First-principles data

At the PBEsol level, ErFeO3 orthoferrite shows a static dielectric constant of 57.3.